Simulation summary

We ran rev-vdW-DF2 on CNH on the Al/Ni-terminated (110) surface of NiAl at an initial CN coverage of 6.4 nm⁻² (A = 0.94 nm²) (remark: the layer rearranges into a higher form than its reference, and a lower one may exist) and found that its shortest bond from adsorbate C to surface Ni is 1.79 Å, its C-N bond length within the adsorbate is 1.18 Å and its N-H bond length within the adsorbate is 1.02 Å. We ran rev-vdW-DF2 on CH3CHCH2 on the (111) surface of nickel and found that its shortest bond from adsorbate C to surface Ni is 1.99 Å, its longest C-H bond length within the adsorbate is 1.13 Å and its longest C-C bond length within the adsorbate is 1.51 Å. When CH2C(CH2)NH adsorbed on Ni-terminated δ-Ni2Si(100) (axes b < a < c) is calculated with rev-vdW-DF2, the shortest bond from adsorbate C to surface Ni is 2.03 Å, the shortest bond from adsorbate N to surface Ni is 1.90 Å, the longest C-H bond length within the adsorbate is 1.10 Å, the longest C-C bond length within the adsorbate is 1.47 Å, the C-N bond length within the adsorbate is 1.38 Å and the N-H bond length within the adsorbate is 1.03 Å.